First-principles data

one Al adatom on Al(111) with substitutional Mo at x = 0.25 in the first atomic layer by r2SCAN+rVV10 (remark: not checked against measurements; the slab's magnetism may be an artefact; the added element's arrangement is assumed) -> energy barrier for the exchange mechanism with a surface atom 0.241 eV